Calculated properties

DFT (PBEsol) run on HfMoGe [Pnma, orthorhombic], +4.5% biaxial strain in the (100) plane, other dimensions held finished: lowest optical phonon at the zone centre (negative if imaginary) = 69.75 cm⁻¹
DFT (PBEsol) run on ScInAl2N4 [P2/m, monoclinic] finished: static dielectric constant = 31.8
optB88-vdW run on ZrNbN2 [P4/mmm, tetragonal], +2.25% shear strain between [110] and [001] finished: density of states within about 0.2 eV of the Fermi level = 0.463 states/eV per atom, mean Fermi velocity = 8.044 10⁵ m/s, energy relative to the unstrained cell = 1.620 meV/atom, shear stress = 2.192 GPa
TASK run on RbGaH4 [F-43m], +0.5% biaxial strain in the (111) plane finished: theoretical band gap = 7.10 eV
r2SCAN meta-GGA run on CsK2ScP2O8 [P-3m1, trigonal] (remark: without LO-TO splitting) finished: highest zone-center phonon = 1161 cm-1
MACE-MPA-0 (machine-learned potential) run on TiPtZn [P-3m1, trigonal] finished: shear modulus (Hill average) = 40.93 GPa, Young's modulus (Hill average) = 113.5 GPa, elastic constant C11 = 269.1 GPa, elastic constant C12 = 158.7 GPa, elastic constant C13 = 100.3 GPa, elastic constant C33 = 246.4 GPa
PET-OMAD-S (machine-learned potential) run on Ag2Ga2SSe3 [C2] finished: formation energy = -0.44 eV/atom
r2SCAN meta-GGA run on SrHOI [P63mc, hexagonal], at 1.5 GPa finished: lattice constant a = 4.222 Å, lattice constant c = 11.34 Å, density = 4.393 g/cm³, mean distance to the nearest neighbour = 1.871 Å
PET-OMat-S (machine-learned potential) run on Mn6InGaC2 [Fm-3m, cubic], +1% uniaxial strain along [001] (remark: without LO-TO splitting) finished: highest zone-center phonon = 656 cm-1
r2SCAN meta-GGA run on In5AlAs3Bi3 [P3m1] finished: lowest optical phonon at the zone centre (negative if imaginary) = 19.53 cm⁻¹
DFT (PBEsol) run on RhSbSe [P213, cubic] finished: lowest optical phonon at the zone centre (negative if imaginary) = 99.19 cm⁻¹, mean lattice thermal conductivity at 300 K = 18.30 W/(m K), mean lattice thermal conductivity at 300 K with a single isotope of each element = 19.10 W/(m K)
DFT-LDA run on NiWO4 [P2/c, monoclinic] (remark: not the ground state) finished: magnetic moment = 0.33 μB/atom
HSE06 hybrid DFT run on TiV2Ga3 [Cmmm, orthorhombic], -2.4% uniaxial strain along [010] finished: density of states within about 0.2 eV of the Fermi level = 0.307 states/eV per atom, energy relative to the unstrained cell = 3.154 meV/atom, uniaxial stress, positive in tension = -2.882 GPa
DFT (PBEsol) run on SrTl2P2 [C2/m, monoclinic] (remark: doubtful: it relaxed to a cell whose proportions differ from the given one's by over 8%) finished: density of states within about 0.4 eV of the Fermi level = 0.078 states/eV per atom, highest zone-centre vibration of the computed cell = 273.6 cm⁻¹
DFT-LDA run on CsPbCO3F [P-6m2, hexagonal], +1.5% biaxial strain in the (0001) plane finished: energy relative to the unstrained cell = 3.095 meV/atom, mean in-plane stress, positive in tension = 1.884 GPa
PET-OMAD-S (machine-learned potential) run on BaSrN2Cl [P-1, triclinic] finished: formation energy = -1.29 eV/atom